formula & space group & case & theory & remark & highest spin magnetic moment among all atomic sites [Bohr magnetons] \\
\hline
bandylite (H4CuBO4Cl) & - & - & PBEsol+U & - & 0.733 \\
Cu3Nb2O8 & P-1, No. 2 & (010) slab, 9.6-Å-thick slab & HSE06 & not the ground state & 0.733 \\
CrAsTe & Pca21, No. 29 & (100) slab, 9.4-Å-thick slab & SCAN+rVV10 & - & 3.336 \\
TaMn3 & P3m1 & neutral Mn vacancy (site 2 of 5), 36-atom cell & r²SCAN & not the ground state; doubtful & 3.642 \\
ZnMoF6 & C2/m, No. 12 & nanosheet, number of layers: 1 & HSE06 & - & 1.277 \\
Ba4CrCuF12 & C2/m, No. 12 & - & r²SCAN & doubtful: two programs disagree under PBEsol & 2.864 \\
Na2MnTeO6 & R3, No. 146 & - & PBEsol & - & 2.495 \\
RbKMnF6 & F-43m & (110) surface, 11.8 Å film & r²SCAN+rVV10 & - & 2.563 \\
CdMn2Br6 & C2/m & sheet, 1 layer & HSE06 & - & 4.569 \\
ScCo & Pm-3m, No. 221 & - & LDA & - & 0.005 \\
NaRuBi2O6 & P21/c, No. 14 & (001) slab, 16.0-Å-thick slab & HISS & not the ground state & 1.911 \\
gadolinium(III) telluride & Pnma, No. 62 & - & HISS & - & 7.083 \\